Simulation summary

We ran binary-encounter-Bethe (BEB) theory on G0W0 levels//ωB97X-D3(BJ) on gaseous In(OH2) (name: aquaindium) (remark: not checked against measurements) and found that its total ionization cross section at an incident electron energy of 8 eV is 1.94 Å², its total ionization cross section at an incident electron energy of 10 eV is 2.79 Å², its total ionization cross section at an incident electron energy of 12 eV is 3.62 Å², its total ionization cross section at an incident electron energy of 15 eV is 4.63 Å², its total ionization cross section at an incident electron energy of 20 eV is 5.86 Å² and its total ionization cross section at an incident electron energy of 30 eV is 7.40 Å².

We ran PBE0-D3(BJ)/SMD//B3LYP-D4 with no outer waters and a literature proton hydration energy on the reaction [Pd(C2HO4)(H2O)3]⁺ ⇌ [Pd(C2O4)(H2O)2] + H2O + H⁺ in aqueous solution (ligand, in any protonation state: oxalate) (remark: the same calculation in ωB97M-V/SMD missed its lab check; the method's mean absolute error on like measurements is 4.1 log units) and found that its pKa (25 °C) is -6.8.

When an O atom (bonded to 1 Ga and 3 Zn; 2.99 Å from the defect) at interstitial H (charge -1; as H on metal; nearest metals Zn at 1.6 Å, Zn at 1.8 Å, Ga at 3.1 Å, Ga at 3.2 Å and Zn at 3.3 Å) in a-GaZnO (Ga:Zn = 1:1) is calculated with r²SCAN (remark: not checked against measurements; a learned potential made the glass; usually not the lowest form at this charge; without the cell's charged background, about 0.2 eV higher per unit of positive charge; with the core hole its sign may differ), the O 1s BE shift (initial state only) vs. mean O BE of the defect-free film is 0.27 eV and the ΔEB(O 1s, initial state) with respect to the same site in the defect-free cell is 0.02 eV.

We ran DD-PBE0 on HSE06 geometries on F on O's site next to Sc on Hf's site in HfO2 (Pca21) (charge +1, spin 1/2, on the O site with 3 Hf at a mean 2.10 Å, about C1 symmetry, nucleus: Hf with 7 O at 2.09 to 2.21 Å, 2.14 Å from the atom with the most spin) (remark: a lower, rearranged state exists; the electron may be partly the host's own; the isotropic part lacks core polarization) and found that its A_iso(¹⁷⁷Hf) is -19.7 MHz and its ¹⁷⁷Hf anisotropic hyperfine parameter b (A∥ = a + 2b) is -0.75 MHz.

When a titanium dopant on a zirconium site adjacent to a calcium dopant on a zirconium site (TiZr–CaZr) in monoclinic zirconium oxide (charge -1, spin 1/2, about C1 symmetry, nucleus: O with 1 Ti at 1.86 Å, 1 Zr at 2.14 Å and 1 Ca at 2.56 Å, 2.17 Å from the atom with the most spin) is calculated with HSE (remark: this charge is never the stable one), the ¹⁷O isotropic hyperfine coupling constant is -50.8 MHz, the electron–nuclear dipolar coupling constant T for ¹⁷O (A∥ = A_iso + 2T) is -62.5 MHz, the CQ(¹⁷O) is -6.00 MHz, the asymmetry parameter η is 0.54, the net unpaired spin inside the atomic Voronoi polyhedron is 0.392 electrons and the s-orbital spin population in the atom's PAW sphere is 0.009 electrons.

We ran HSE06 on r²SCAN geometries on an H atom (of a hydroxyl; nearest O at 0.973 and 2.23 Å; its O has Ga at 1.86 Å (which has 5 O), In at 2.28 Å (5 O)) at interstitial H (charge +1; as a hydroxyl; nearest metals Ga at 2.5 Å, In at 2.9 Å, In at 2.9 Å, Ga at 3.0 Å and Ga at 3.2 Å) in a-InGaO (In:Ga = 1:2) (remark: such values missed their lab check, which had only other elements; a learned potential made the glass; the structure isn't a minimum in HSE06) and found that its quadrupolar coupling C_Q(²H) is 0.273 MHz and its electric field gradient asymmetry parameter is 0.06.

We ran HSE on a nitrogen dopant on an oxygen site adjacent to a nitrogen dopant on an oxygen site (NO–NO) in quartz-type germanium oxide (charge -1, spin 1/2, about C1 symmetry, nucleus: O with 2 Ge at 1.74 to 1.76 Å, 2.88 Å from the atom with the most spin) (remark: this charge is never the stable one) and found that its Np↑ − Np↓ in the atom's PAW sphere is 0.003 electrons.

We ran HSE on Co on La's site in hexagonal La2O3 (P-3m1) (net spin 3 μB at charge -1 and 2 μB at charge -2, in a metastable form at charge -2) (remark: it has rearranged away from the named sites) and found that its (-1/-2) CTL above the VBM is 4.19 eV and its (-1/-2) CTL below the CBM is 1.05 eV.

We ran ωB97M-V/SMD//B3LYP-D4 with 12 explicit outer waters plus a DLPNO-CCSD(T) correction found without them on the formation of [Zr(C4H5NO4)(OH)2(H2O)2] from [Zr(OH)4(H2O)2] and C4H7NO4 in aqueous solution with release of 2 H2O (ligand, in any protonation state: iminodiacetate) (remark: not checked against measurements, and ωB97M-V/SMD's mean absolute error on binding constants is 2.5 log units) and found that its log K at 25 °C is 12.1.

When an O vacancy near the interface of HfSiO4 on Si(001) (0.8 Å into the amorphous HfSiO4 from interface 1, the upper (001) face of Si against HfSiO4, at a site bonded to 2 Si) is calculated with HSE (remark: one site in one model), the M_tot (spin) for charge state +2 is 0.00 μB and the d_min(Si–Si) across the vacancy, q = +2 is 4.71 Å.

We ran r²SCAN on the fcc Au Σ9 (221)[1-10] symmetric tilt GB (normal tension at 0 K, lateral dimensions held fixed, 76-site periodic bicrystal, 5.8 Å narrowest, boundaries 13 Å apart, 450 eV basis cutoff, strain taken against the clean bicrystal's length) and found that its length of the most elongated Au–Au bond at the maximum stress is 3.71 Å, its radius of the largest void at peak stress, measured to the nearest nucleus is 2.4 Å and its largest lateral relative displacement of neighbouring atom pairs at maximum stress is 0.3 Å.

We ran harmonic transition-state theory on rev-vdW-DF2 on the reaction Pt(MeCp)(CH3)3* + H* → Pt(MeCp)(CH3)2* + CH4* on Pt(111) (remark: this method missed its lab check on barriers; an adsorbate's ring lies on the surface, and has nearly left its metal) and found that its log10 of the backward rate constant in site⁻¹ s⁻¹ at 300 °C and unit coverages is -14.5.